We ran r2SCAN+rVV10 on ZnNa2Se2 (Ibam, no. 72) and found that its density is 3.87 g/cm³, its energy above competing phases is 8 meV/atom and its cohesive energy is 2.97 eV/atom.

When BiSb2AsO6 (P-1, no. 2) is calculated with DFT-r2SCAN, the density is 5.75 g/cm³, the energy above competing phases is 38 meV/atom and the cohesive energy is 4.07 eV/atom.

When NbTaSc2Si4O16 (P-4m2, no. 115) is calculated with DFT-r2SCAN, the net magnetic moment is 0.00 μB per atom.

We ran PBE0 on Ga2MgGeO6 (R3, no. 146) and found that its formation energy is -2.06 eV per atom.